Simulation summary

compound & space group & system & theory & remark & result \\
\hline
hexagonal Ru & P6_3/mmc, No. 194 & solute element Si at the (0001)-oriented free surface, unreconstructed, B-type step (close-packed, triangular microfacet) on the vicinal (01-19) surface, mean terrace width 10.5 Å, alternating A and B steps, one Si per 8.1 Å of step edge & GGA-PBEsol & not checked against measurements & terrace-to-step segregation energy (lowest-energy site on each, positive for enrichment at steps) 0.35 eV; step energy change Δβ per unit length (Si moved from terrace to step) -43 meV/Å; log₁₀ of the step/terrace Boltzmann population ratio per site at 25 °C (lowest-energy site of each, dilute limit) 5.9; log₁₀ of the step/terrace Boltzmann population ratio per site at 200 °C (lowest-energy site of each, dilute limit) 3.7; log₁₀ of the step/terrace Boltzmann population ratio per site at 400 °C (lowest-energy site of each, dilute limit) 2.6 \\
cubic Cu & Fm-3m, No. 225 & solute element W at the (111)-oriented free surface, tungsten coverage of one atom per 7.6 Å of step, on unreconstructed vicinal (332) with terraces of width 11.7 Å and close-packed B steps exposing triangular microfacets & r2SCAN+rVV10 on rescaled PBEsol geometries & not checked against measurements & terrace-to-step segregation energy (lowest-energy site on each, positive for enrichment at steps) 0.51 eV; step energy change Δβ per unit length (W moved from terrace to step) -67 meV/Å; log₁₀ of the step/terrace Boltzmann population ratio per site at 25 °C (lowest-energy site of each, dilute limit) 8.6; log₁₀ of the step/terrace Boltzmann population ratio per site at 200 °C (lowest-energy site of each, dilute limit) 5.4; log₁₀ of the step/terrace Boltzmann population ratio per site at 400 °C (lowest-energy site of each, dilute limit) 3.8 \\
Ni & Fm-3m & solute Cd on the (111) surface, unreconstructed, with the A step (close-packed, with a square microfacet), on the vicinal (557) surface with terraces 12.0 Å wide, one Cd per 7.3 Å of step & GGA-PBEsol & not checked against measurements & terrace-to-step segregation energy (lowest-energy site on each, positive for enrichment at steps) 0.36 eV; step energy change Δβ per unit length (Cd moved from terrace to step) -49 meV/Å; log₁₀ of the step/terrace Boltzmann population ratio per site at 25 °C (lowest-energy site of each, dilute limit) 6.1; log₁₀ of the step/terrace Boltzmann population ratio per site at 200 °C (lowest-energy site of each, dilute limit) 3.8; log₁₀ of the step/terrace Boltzmann population ratio per site at 400 °C (lowest-energy site of each, dilute limit) 2.7 \\
cubic Ag & Fm-3m, No. 225 & atomic chlorine adsorbed on the (111) surface, close-packed, square-faceted A steps separated by 14.1 Å terraces on unreconstructed vicinal (557), one Cl for every 8.6 Å of step & RPBE on rescaled PBEsol geometries & not checked against measurements & terrace-to-step segregation energy (lowest-energy site on each, positive for enrichment at steps) 0.20 eV; step energy change Δβ per unit length (Cl moved from terrace to step) -23 meV/Å; log₁₀ of the step/terrace Boltzmann population ratio per site at 25 °C (lowest-energy site of each, dilute limit) 3.4; log₁₀ of the step/terrace Boltzmann population ratio per site at 200 °C (lowest-energy site of each, dilute limit) 2.1; log₁₀ of the step/terrace Boltzmann population ratio per site at 400 °C (lowest-energy site of each, dilute limit) 1.5 \\
cubic Mo & Im-3m, No. 229 & solute element Co at the (110)-oriented free surface, (5 4 -1) vicinal without reconstruction, 11.5 Å wide terraces separated by steps running along [1-11], Co–Co spacing 8.1 Å parallel to the steps & RPBE on rescaled PBEsol geometries & not checked against measurements; a single point with large forces left, so relaxing it would change the energy & terrace-to-step segregation energy (lowest-energy site on each, positive for enrichment at steps) 0.26 eV; step energy change Δβ per unit length (Co moved from terrace to step) -32 meV/Å; log₁₀ of the step/terrace Boltzmann population ratio per site at 25 °C (lowest-energy site of each, dilute limit) 4.5; log₁₀ of the step/terrace Boltzmann population ratio per site at 200 °C (lowest-energy site of each, dilute limit) 2.8; log₁₀ of the step/terrace Boltzmann population ratio per site at 400 °C (lowest-energy site of each, dilute limit) 2.0 \\